a-Si3N4 slab terminated by NH2 (4.3 nm⁻²) and NH (4.3 nm⁻²), reaction [C7H5O2]* + Ru(tmm)(CO)3 → [C7H5O2]Ru(tmm)(CO)2* + CO (Ru(tmm)(CO)3 = tricarbonyl(trimethylenemethane)ruthenium) at a full inhibitor layer of benzoic acid (bound by PhCOOH + NH2* → C7H5O2* + NH3; 4.3 per nm²), less one molecule per cell,, 1.16 nm² slab cell, gas phase at 10 Pa
functional: transition-state theory on ωB97M-V//r²SCAN+rVV10
remark: not checked against measurements; its edge-sharing tetrahedra may be unusually reactive; one patch of a glass that a learned potential made; the slab has a lower form; with estimated vibrations
log10 of the net rate per site in s⁻¹, ignoring competing reactions (150 °C): -13.3
log10 of the net rate per site in s⁻¹, ignoring competing reactions (250 °C): -10.8
log10 of the net rate per site in s⁻¹, ignoring competing reactions (350 °C): -9.1

InGaZnO4 (space group P2/m), Hf on In's site next to a vacancy of O, with its cations ordered, on the In site with 6 O neighbours at a mean 2.19 Å and the O site with 1 Ga + 3 In neighbours at a mean 2.15 Å, net spin 0 μB at charge +3 and 1 μB at charge +2
functional: DFT (r2SCAN)
remark: one charge is never the lowest (negative U); the pair isn't bound at some charges; such values missed their lab check
relaxation energy (charge +3, from the geometry of charge +2): 0.91 eV
Huang Rhys factor (charge +3, from the geometry of charge +2): 38
effective phonon energy (charge +3, along the +3/+2 configuration coordinate): 19 meV
effective phonon energy (charge +2, along the +3/+2 configuration coordinate): 16 meV
emission width at 0 K (hole capture at charge +2): 0.43 eV

TiO2:Mg,Sb (rutile, 1 Mg_Ti + 2 Sb_Ti in 8 f.u.), lowest-energy ordering found, stress-free Imm2 structure, ideal rutile setting with a ≤ b, clamped single-domain response at 0 K
functional: r²SCAN+rVV10 with PBEsol's Born charges and ε∞
remark: this method missed its lab check; functionals disagree over twofold along one direction; the cell is polar, so this may be a frozen ferroelectric's response; undoped rutile TiO2 comes out much too soft
mean static permittivity: 90.8
static permittivity along a: 120
static permittivity along b: 120
static permittivity along c: 31.8

a shorted capacitor of wurtzite Al0.67Sc0.33N (0001) between Pt(111) electrodes, 8 cation planes thick, ordered alloy with zigzag chains of the rarer cation, fcc Pt strained to fit the film, abrupt single-domain model, with 1/3 H added for each outermost cation at its top interface, polarized toward the top interface
functional: spin-polarized r²SCAN+rVV10 on geometries relaxed without spin
remark: the same calculation in HSE06 missed its lab check
electron barrier (interface that the polarization points away from): 1.88 eV
electron barrier (interface that the polarization points toward): 2.15 eV
hole barrier (interface that the polarization points away from): 1.46 eV
hole barrier (interface that the polarization points toward): 1.20 eV